Ti₂GaGe₃ [Amm2], neutral gallium vacancy (V_Ga), 54-site supercell by HSEsol → density of states N(E) averaged over approximately EF ± 0.4 eV 0.307 states/eV per atom
PdCuGa [I4mm] by PET-MAD-S 1.6 (machine-learned potential) → lowest optical phonon frequency at Γ (imaginary shown as negative) 156.2 cm-1
AgCu2GaS4 [I-42m], P substituting for S, 1 in 16 by r2SCAN+D3(BJ)-ATM → density of states N(E) averaged over approximately EF ± 0.4 eV 0.581 states/eV per atom
ordered In₀.₈Ga₀.₂P₀.₈As₀.₂ [Imm2] by HISS → calculated VBM–CBM gap 1.67 eV
ordered Mg₀.₅Cd₀.₅S₀.₇₅Se₀.₂₅ [P3m1], indium on the cadmium site (In_Cd) (next to 1 S and 3 Se), site fraction 1/8 by r2SCAN → substitution energy E_sub 1.24 eV
TbAl2Si2 [P-3m1] by HISS (remark: doubtful: the run may have ended in a false, metastable or unconverged electronic or spin state) → density of states N(E) averaged over approximately EF ± 0.2 eV 0.790 states/eV per atom, spin polarization ratio near the Fermi energy -80.36 %, maximum site-projected spin moment 5.674 μ_B
TaNbCu₃Al₃ [P4mm], lithium on the copper site (Li_Cu) (next to 2 Al, 6 Cu, 2 Nb and 2 Ta), site fraction 1/12 by HSE06 → substitution energy E_sub 0.59 eV
MoInO4 [Cmmm] by PET-OMat-S (machine-learned potential) → mean atomic volume 12.5 Å³ per atom
InGaTe3 [C2], (100) surface, 19.1 Å film by PBEsol (remark: doubtful: the cell's symmetry or starting geometry may have kept it from a lower structure) → VBM depth below vacuum 5.12 eV
InGaAl₄Sb₆ [Pm] by evGW0@r2SCAN → calculated widest gap in the density of states around EF 1.437 eV, calculated occupied-unoccupied gap 1.437 eV
BaTi4O6 [P4/mmm], neutral O vacancy (4-fold site), 33-atom cell by HSE06 → density of states N(E) averaged over approximately EF ± 0.4 eV 0.340 states/eV per atom
ordered AlAs₀.₅Sb₀.₅ [Cm], selenium on the antimony site (Se_Sb) (site 1 of 3), site fraction 1/8 by r2SCAN → cell parameter a 7.765 Å, lattice parameter b 25.23 Å, lattice parameter c 3.862 Å, doped-site bond distance d_avg, averaged over the 6 nearest neighbours 2.776 Å, relative variation of the volume per atom -1.003 %
WVO4 [Pmn21], (100) surface, 4.2 Å film by r2SCAN → calculated VBM–CBM gap 0.00 eV
ScPd₂In₂ [P3̄m1] by PET-OMAD-S (machine-learned potential) → G_Hill 42.14 GPa, VRH Young's modulus 111.2 GPa, elastic modulus C11 151.3 GPa, elastic modulus C12 76.75 GPa, elastic modulus C13 64.58 GPa, elastic modulus C33 221.8 GPa
hexagonal InGaO3 [P63/mmc], Ru substituting for Ga, 1 in 6 by r2SCAN → total spin magnetic moment of the cell 3.062 μ_B
YIrO₄ (001) [P2₁/c], film 10.8 angstroms in thickness by SCAN+rVV10 (remark: doubtful: it includes the strain energy of another functional's geometry) → surface energy per unit area 1.52 J m-2
Ta₅TiC₅Si [Cm] by PBEsol → bulk modulus K 183 GPa
NiIn₆ [P4/mmm], cadmium on the indium site (Cd_In) (site 3 of 3), site fraction 1/24 by HSE06 (remark: doubtful: the cells may differ in a second way, such as a distortion that only some of them made, so their differences needn't come from the stated change) → substitution energy E_sub 0.05 eV
V₄N₂PAs [P6̄m2] by SG4 → density of states N(E) averaged over approximately EF ± 0.4 eV 0.735 states/eV per atom
ordered Mg₀.₇₅Zn₀.₂₅Au [P4/mmm] by vdW-DF2 → density of states N(E) averaged over approximately EF ± 0.2 eV 0.263 states/eV per atom
ordered Cs₁.₅Rb₀.₂₅K₀.₂₅AuP [Cm] by PBEsol+D3(BJ) (remark: doubtful: it includes the strain energy of another functional's geometry) → formation enthalpy -0.44 eV atom⁻¹
TiRh₄Al₃ [P4/mmm] by r2SCAN+rVV10 → density of states N(E) averaged over approximately EF ± 0.4 eV 0.508 states/eV per atom
K₂TeBr₄ [I4/mmm] by DD-r2SCANH → calculated VBM–CBM gap 3.90 eV
IrPtTe6 [R-3] by PBEsol → density of states N(E) averaged over approximately EF ± 0.2 eV 0.391 states/eV per atom, G_Hill 38.42 GPa, VRH Young's modulus 99.88 GPa, elastic modulus C11 147.2 GPa, elastic modulus C12 51.27 GPa, elastic modulus C13 61.28 GPa
ordered Cd₀.₈₇₅Hg₀.₁₂₅S₀.₂₅Se₀.₇₅ [P3m1], neutral cadmium vacancy (V_Cd) (site 2 of 3), 32-site supercell by PBEsol (remark: doubtful: the moment doesn't fit the electron count, so bands are partly filled on this k-mesh) → total spin magnetic moment of the cell 0.520 μ_B, maximum site-projected spin moment 0.076 μ_B
ordered BaIn₀.₅Ga₃.₅ [P4̄m2], neutral oxygen interstitial (Oᵢ), 30-site supercell by HSE06 → density of states N(E) averaged over approximately EF ± 0.4 eV 0.216 states/eV per atom
ordered In₀.₅Al₀.₅P₀.₅Sb₀.₅ [P3m1], neutral antimony antisite on the phosphorus site (Sb_P), pure-element reservoirs, 36-atom supercell by LAK (remark: doubtful: it includes the strain energy of another functional's geometry) → formation enthalpy 0.42 eV
Hf₃Zr₂CN₄ [I4mm], silicon on the carbon site (Si_C), site fraction 1/5 by r2SCAN → density of states N(E) averaged over approximately EF ± 0.4 eV 0.272 states/eV per atom
B₄PAsSb₂ [Pmm2] by r2SCAN → cell parameter a 3.500 Å, lattice parameter b 3.501 Å, lattice parameter c 9.960 Å
K₂CaBr₄ (100) [C2/m], film 6.1 angstroms in thickness by r2SCAN → electron affinity χ 1.28 eV
PdCu3 [P63/mmc], (0001) surface, 8.4 Å film by r2SCAN → WF 4.83 eV
La₂Ni₃Zn₅ [P4̄m2], neutral nickel self-interstitial (Niᵢ), pure-element reservoirs, 30-atom supercell by LDA (remark: doubtful: it includes the strain energy of another functional's geometry) → formation enthalpy -0.04 eV